## orthorhombic CaAg in Pnma
DFT (r2SCAN) results
optical reflectivity R at 450 nm: 69 %
optical reflectivity R at 550 nm: 71 %
optical reflectivity R at 633 nm: 68 %
optical reflectivity R at 650 nm: 68 %

## Y3Au4Si4 in Immm
DFT (r2SCAN) results
optical reflectivity R at 450 nm: 39 %
optical reflectivity R at 550 nm: 42 %
optical reflectivity R at 633 nm: 40 %
optical reflectivity R at 650 nm: 41 %

## monoclinic NiRu3P4 in Pm
DFT (r2SCAN) results
optical reflectivity R at 450 nm: 45 %
optical reflectivity R at 550 nm: 46 %
optical reflectivity R at 633 nm: 48 %
optical reflectivity R at 650 nm: 48 %

## Mn2GaC MAX phase
DFT (r2SCAN) results
optical reflectivity R at 450 nm: 46 %
optical reflectivity R at 550 nm: 57 %
optical reflectivity R at 633 nm: 54 %
optical reflectivity R at 650 nm: 54 %

## hexagonal LaFe6Si6 in P6/mmm
DFT (r2SCAN) results
optical reflectivity R at 450 nm: 45 %
optical reflectivity R at 550 nm: 50 %
optical reflectivity R at 633 nm: 47 %
optical reflectivity R at 650 nm: 47 %

## monoclinic PtAu2Sn4 in C2/m
DFT (r2SCAN) results
optical reflectivity R at 450 nm: 69 %
optical reflectivity R at 550 nm: 67 %
optical reflectivity R at 633 nm: 68 %
optical reflectivity R at 650 nm: 68 %

## tetragonal Ca3YSn12 in P4/mmm
DFT (r2SCAN) results
optical reflectivity R at 450 nm: 76 %
optical reflectivity R at 550 nm: 82 %
optical reflectivity R at 633 nm: 82 %
optical reflectivity R at 650 nm: 82 %

## Ta4Nb3Ru in P4/mmm
DFT (r2SCAN) results
optical reflectivity R at 450 nm: 51 %
optical reflectivity R at 550 nm: 60 %
optical reflectivity R at 633 nm: 62 %
optical reflectivity R at 650 nm: 64 %

## tetragonal Zr4IrZn in I422
DFT (r2SCAN) results
optical reflectivity R at 450 nm: 54 %
optical reflectivity R at 550 nm: 56 %
optical reflectivity R at 633 nm: 59 %
optical reflectivity R at 650 nm: 60 %

## tetragonal Ca2Cu3Ga4Si in P-4m2
DFT (r2SCAN) results
optical reflectivity R at 450 nm: 53 %
optical reflectivity R at 550 nm: 50 %
optical reflectivity R at 633 nm: 53 %
optical reflectivity R at 650 nm: 53 %

## tetragonal Sc5SbAs4 in I4/m
DFT (r2SCAN) results
optical reflectivity R at 450 nm: 41 %
optical reflectivity R at 550 nm: 42 %
optical reflectivity R at 633 nm: 43 %
optical reflectivity R at 650 nm: 43 %

## hexagonal Sc4GeC2As in P-6m2
DFT (r2SCAN) results
optical reflectivity R at 450 nm: 48 %
optical reflectivity R at 550 nm: 57 %
optical reflectivity R at 633 nm: 53 %
optical reflectivity R at 650 nm: 53 %

## Sr2PdAu3Sn4 in P-4m2
DFT (r2SCAN) results
optical reflectivity R at 450 nm: 44 %
optical reflectivity R at 550 nm: 48 %
optical reflectivity R at 633 nm: 58 %
optical reflectivity R at 650 nm: 60 %

## Ta4Ru5In in P4/mmm
DFT (r2SCAN) results
optical reflectivity R at 450 nm: 53 %
optical reflectivity R at 550 nm: 52 %
optical reflectivity R at 633 nm: 48 %
optical reflectivity R at 650 nm: 48 %

## monoclinic La8AuZn2 in C2/m
DFT (r2SCAN) results
optical reflectivity R at 450 nm: 66 %
optical reflectivity R at 550 nm: 70 %
optical reflectivity R at 633 nm: 68 %
optical reflectivity R at 650 nm: 68 %

## Sc4IrPt5 in C2/m
DFT (r2SCAN) results
optical reflectivity R at 450 nm: 45 %
optical reflectivity R at 550 nm: 53 %
optical reflectivity R at 633 nm: 58 %
optical reflectivity R at 650 nm: 58 %